According to HSE12, Pd₂ZrLaSb₂ (P3̄m1) has a DOS within ~0.2 eV of EF of 0.369 states/eV per atom.
At the DFT (LDA) level, the (112̄0) facet of Zr₂MgN (R3m) (t_film = 9.8 Å) shows a DOS within ~0.2 eV of EF of 0.823 states/eV per atom.